Calculated properties

* SrPd3AuIn (P-6m2): DFT (r2SCAN) colour CIELAB (L*) 80, colour CIELAB (a*) -1, colour CIELAB (b*) 4, colour CIELAB (C*) 4